DFT results

DFT (r2SCAN) gives V_O + H near the SiO$_2$/Si(001) interface (5.3 Å into the a-SiO$_2$ from interface 1) (remark: one site in one model; the defect moves or rebonds away from this site; not checked against measurements) a binding energy (positive if bound) relative to interstitial H 2.3 Å into the amorphous SiO2 (Fermi level at the CBM of Si) of -0.14 eV.